When NO adsorbed on α-cristobalite SiO2(101) with 4.9 Si-CH3 per nm² (coverage 0.61 per nm², intact) is calculated with r2SCAN+rVV10 (remark: at best metastable, as a reacted form is lower in r2SCAN+rVV10), the min. nonbonded d(N···O), N in adsorbate, O in surface is 2.89 angstrom and the largest change in N-O bond length on adsorption is 0.001 angstrom.
We ran HSE06 on r2SCAN geometries on an O atom (bonded to 3 In and 1 Zn; 3.31 Å from the defect) at an O vacancy holding one H (charge -1; as H on metal; the missing O was bonded to 3 In; nearest metals In at 1.9 Å, In at 2.0 Å, In at 2.7 Å, Zn at 3.0 Å and Zn at 3.1 Å) in amorphous In-Zn oxide (In:Zn = 2:1) (remark: such values missed their lab check; a learned potential made the glass; it may ionize in a larger cell; metals trap two of the electrons, and in HSE06 such forms are almost never as stable as charge +1) and found that its nuclear quadrupole coupling constant C_Q of ¹⁷O is 3.29 MHz.
When an O atom (bonded to 3 In and 1 Zn; 3.39 Å from the defect) at an O vacancy with one H 2.7 Å away (charge -1; as H on metal; the missing O was bonded to 1 In and 2 Zn; the metals nearest to the vacant site are Zn at 1.2 Å, Zn at 1.8 Å, In at 2.3 Å, Ga at 2.9 Å and Ga at 2.9 Å) in a-InGaZnO4 is calculated with LAK on r2SCAN geometries (remark: such values missed their lab check; a learned potential made the glass; metals trap two of the electrons, and in HSE06 such forms are almost never as stable as charge +1), the nuclear quadrupole coupling constant C_Q of ¹⁷O is 2.08 MHz.
When the recoil ejection of Ga from the surface of reconstructed bare β-Ga2O3(010) (kick along the outward normal to the Ga atom, which has 4 Ga-O bonds to the surface and lies 0.29 Å below the highest atom, 1.37 nm² cell at 0 K) is calculated with r2SCAN molecular dynamics (remark: not checked against measurements; it probably comes clear as an ion, and the cost of making it neutral is counted; from the kinematics of one elastic head-on hit from behind, so not a sputtering threshold), the min. He ion impact energy for threshold recoil is 67.5 eV, the min. Ne ion impact energy for threshold recoil is 19.9 eV, the min. Ar ion impact energy for threshold recoil is 15.0 eV, the min. Kr ion impact energy for threshold recoil is 14.0 eV, the min. Xe ion impact energy for threshold recoil is 15.3 eV and the minimum incident electron energy to transfer the threshold recoil energy is 332 keV.